Task: estimate the HSE06 ΔSCF on r²SCAN geometries result for an O atom (neighbours Zn at 1.84 Å (which has 3 O), Ga at 1.86 Å (4 O), Zn at 1.90 Å (4 O); 3.05 Å from the defect) at an O vacancy (charge +2; the missing O was bonded to 2 Ga and 1 Zn; nearest metals Zn at 2.8 Å, Ga at 3.0 Å, Ga at 3.1 Å, Ga at 3.1 Å and Zn at 3.1 Å) in underdense amorphous InGaZnO₄ of density 5.24 g/cm³ (remark: not checked against measurements; a learned potential made the glass; includes a lasting rearrangement of the glass; without the cell's charged background, about 0.2 eV higher per unit of positive charge).
Answer: ΔBE(O 1s) relative to the O mean in the defect-free film 0.71 eV

Task: estimate the PBEsol ΔSCF on HSE06 geometries result for an O atom (bonded to 3 Al at 1.78 to 1.91 Å; 2.8 Å from the defect's centre; 4.1 Å into the amorphous Al2O3 from the interface) at an O vacancy (charge +2; 5.8 Å into the amorphous Al2O3 from the interface) in a stack of Al2O3 on cation-terminated In0.5Ga0.5As(001) (remark: atoms' shifts narrowly missed their lab check; one small model of the interface; the alloy is an ordered stand-in; atoms move off their sites).
Answer: ΔEB(O 1s) relative to the same atom in the defect-free system 0.18 eV, initial-state part of the defect-induced O 1s BE shift (same atom, with vs. without the defect) 0.12 eV and screening part of the defect-induced O 1s core-level shift (same atom, with vs. without the defect) 0.06 eV

Task: estimate the r²SCAN ΔSCF result for an O atom (neighbours Ga at 1.79 Å (which has 4 O), Ga at 1.91 Å (5 O), Ga at 2.19 Å (4 O); 2.47 Å from the defect) at an O vacancy holding one H (charge -1; as H on metal; the missing O was bonded to 3 Ga; nearest metals Ga at 1.7 Å, Ga at 1.9 Å, Ga at 2.2 Å, Ga at 2.7 Å and Ga at 3.2 Å) in amorphous form of Ga₂O₃ (remark: not checked against measurements; a learned potential made the glass; metals trap two of the electrons, and in HSE06 such forms are almost never as stable as charge +1; without the cell's charged background, about 0.2 eV higher per unit of positive charge).
Answer: ΔBE(O 1s) relative to the O mean in the defect-free film -0.90 eV

Q: What does LAK ΔSCF on r²SCAN geometries give for an O atom (bonded to 2 Al at 1.69 to 1.72 Å with an angle of 141°; 2.5 Å from the defect's centre; 2.6 Å into the amorphous Al2O3 from the electrode's outer plane) at a Mo vacancy (0.3 Å outside the electrode's outer plane) in a stack of metal-insulator-metal stack (amorphous Al₂O₃, Mo(110) electrodes, O excess of 6.2 atoms/nm²) (remark: atoms' shifts narrowly missed their lab check; one small model of the interface; the stack has a lower, rebuilt form; the shift's zero is unsure by a few tenths of an eV)?
A: The O 1s core-level shift (CLS) referenced to the average binding energy 3 to 5.5 Å from the metal in amorphous Al₂O₃ with the defect absent is -1.71 eV.

Q: What does PBEsol ΔSCF on r²SCAN geometries give for a complex of O substituting for N and Ge substituting for Al in aluminum nitride (charge 0, atom: O with 3 Al at 1.79 to 1.81 Å, part of the defect) (remark: such values missed their lab check)?
A: The O 1s XPS chemical shift vs. O on the N site (q = +1) is -2.39 eV.

Task: estimate the HSE06 ΔSCF on r²SCAN geometries result for Os substituting for Al in sapphire (aluminum oxide) (charge -1, atom: O with 3 Al at 1.79 to 1.93 Å and 1 Os at 2.09 Å, 2.1 Å from the defect) (remark: such values missed their lab check).
Answer: change in oxygen 1s binding energy from its perfect-crystal value -0.83 eV

Q: What does r²SCAN ΔSCF give for an O atom (neighbours Ga at 2.00 Å (which has 5 O), In at 2.09 Å (5 O), In at 2.16 Å (6 O), In at 2.44 Å (7 O)) in amorphous In-Ga oxide (In:Ga = 2:1) (defect-free, quenched sample 2) (remark: not checked against measurements; a learned potential made the glass)?
A: The ΔBE(O 1s) relative to the O mean in the defect-free film is -0.47 eV.

Q: What does LAK ΔSCF on r²SCAN geometries give for an O atom (neighbours Zn at 1.88 Å (which has 4 O), Ga at 1.90 Å (4 O), Zn at 1.96 Å (4 O), Zn at 2.04 Å (4 O)) in amorphous InGaZnO_x (In/Ga/Zn molar ratio 5/1/3) (defect-free quenched configuration #2) (remark: not checked against measurements; a learned potential made the glass)?
A: The ΔBE(O 1s) relative to the O mean in the defect-free film is 0.80 eV.